PBE+D3(BJ) predicts that a free-standing 2D crystal of trigonal SnPt$_3$S$_8$ (P-3m1) (number of layers: 2) has a cleavage energy of 0.51 J/m2.
DFT (LDA) gives a free-standing 2D crystal of CdI2-type MgI$_2$ (1 monolayer) a theoretical band gap of 3.55 eV.
DFT-PBEsol gives cubic Sr$_2$ZrTiO$_6$ (Fm-3m) a density of 5.275 g/cm³, a mean distance to the nearest neighbour of 2.137 Å, a lattice constant a of 8.024 Å and a mean distance from Sr to its 12 nearest neighbours of 2.838 Å.
DFT (r2SCAN) gives trigonal Sc$_3$In$_2$GaN$_6$ (P3m1) (remark: doubtful: it includes the strain energy of another functional's geometry) an energy of mixing from ScInN2 and ScGaN2 in the P3m1 structure of 14.94 meV/atom.
DFT-PBEsol predicts that orthorhombic In$_2$GaAlSb$_4$ (Pmm2) has a shear modulus (Hill average) of 23.45 GPa, a Young's modulus (Hill average) of 59.82 GPa, a Poisson's ratio (Hill average) of 0.276, a Vickers hardness (empirical estimate) of 3.541 GPa, a longitudinal speed of sound in a polycrystal of 3.768 km/s and a transverse speed of sound in a polycrystal of 2.097 km/s.
PET-OMAD-S (machine-learned potential) gives a (110)-oriented cubic K$_2$SiF$_6$ surface (Fm-3m) (5.7 Å thick) a surface energy of 0.17 J/m2.
DFT-PBEsol gives a (010)-oriented monoclinic Li$_3$Al$_2$GaO$_6$ surface (C2/m) (12.8 Å thick) a mean distance to the nearest neighbour of 1.915 Å, a distance between the film's outermost nuclei of 11.48 Å and a shortest distance between two atoms of 1.768 Å.
rev-vdW-DF2 gives a Mo atom occupying a W lattice site (MoW) (next to 3 Se and 3 Te) in trigonal W$_2$Se$_3$Te (P3m1) (substitution level 1/8) a theoretical widest gap near the Fermi level of 0.805 eV and a theoretical gap between filled and empty levels of 0.805 eV.
DFT (r2SCAN) predicts that a neutral S vacancy (VS) in a sheet of NbS$_2$ (36-site supercell) (remark: doubtful) has a density of states within about 0.4 eV of the Fermi level of 0.514 states/eV per atom.
DFT-PBE gives the (010) surface of Sr3Ca2O5 (C2/m) (5.2 Å film) a theoretical smallest direct gap of 1.404 eV.
PET-OMat-S (machine-learned potential) gives a (010)-oriented orthorhombic PbSi$_2$Ge$_3$ surface (Imm2) (18.4 Å thick) a surface energy of 0.88 J/m2.
DFT (r2SCAN) predicts that neutral O in an interstitial position (O$_{i}$) in pyrite-type PdAs$_2$ (24-site supercell) has a density of states within about 0.4 eV of the Fermi level of 0.216 states/eV per atom.